| crystal | symmetry | functional | result |
|---|---|---|---|
| InAlSc$_4$N$_6$ | #8 | GGA-PBE | average distance d$_{avg}$ from Sc to the 6 nearest atoms 2.243 angstrom; average distance d$_{avg}$ from Al to the 6 nearest atoms 2.158 angstrom |
| AlSc$_4$YN$_6$ | #12 | r²SCAN | average distance d$_{avg}$ from Sc to the 6 nearest atoms 2.262 angstrom; average distance d$_{avg}$ from Al to the 6 nearest atoms 2.202 angstrom |
| InSc$_3$Y$_2$N$_6$ | #12 | r²SCAN | average distance d$_{avg}$ from Sc to the 6 nearest atoms 2.289 angstrom |
| Al$_3$Sc$_2$YN$_6$ | #8 | r²SCAN | average distance d$_{avg}$ from Sc to the 6 nearest atoms 2.240 angstrom; average distance d$_{avg}$ from Al to the 6 nearest atoms 2.192 angstrom |
| InAl$_4$ScN$_6$ | #8 | GGA-PBE | average distance d$_{avg}$ from Sc to the 6 nearest atoms 2.172 angstrom; average distance d$_{avg}$ from Al to the 6 nearest atoms 2.117 angstrom |
| Ta$_2$ScYO$_8$ | #3 | GGA-PBEsol | average distance d$_{avg}$ from Sc to the 6 nearest atoms 2.139 angstrom; average distance d$_{avg}$ from Y to the 6 nearest atoms 2.246 angstrom |
| Sc2TiN3 | Immm | GGA-PBE | average distance d$_{avg}$ from Sc to the 6 nearest atoms 2.227 angstrom |
| W$_2$ScCuO$_8$ | #15 | GGA-PBEsol | average distance d$_{avg}$ from Sc to the 6 nearest atoms 2.105 angstrom |
| InScN$_2$ | #10 | r²SCAN | average distance d$_{avg}$ from Sc to the 6 nearest atoms 2.271 angstrom |
| InSc$_2$Y$_9$N$_{12}$ | #12 | GGA-PBE | average distance d$_{avg}$ from Sc to the 6 nearest atoms 2.340 angstrom; average distance d$_{avg}$ from In to the 6 nearest atoms 2.434 angstrom |
| GaAl$_4$ScN$_6$ | #8 | GGA-PBEsol | average distance d$_{avg}$ from Sc to the 6 nearest atoms 2.144 angstrom; average distance d$_{avg}$ from Al to the 6 nearest atoms 2.066 angstrom |
| YSc2Al2N5 | C2/m | GGA-PBEsol | average distance d$_{avg}$ from Sc to the 6 nearest atoms 2.236 angstrom; average distance d$_{avg}$ from Al to the 6 nearest atoms 2.164 angstrom |
| GeO₇ScSiY | No. 1 | GGA-PBE | average distance d$_{avg}$ from Sc to the 6 nearest atoms 2.137 angstrom |
| Cu$_3$In$_2$ScO$_6$ | #12 | GGA-PBEsol | average distance d$_{avg}$ from Sc to the 6 nearest atoms 2.126 angstrom; average distance d$_{avg}$ from In to the 6 nearest atoms 2.185 angstrom |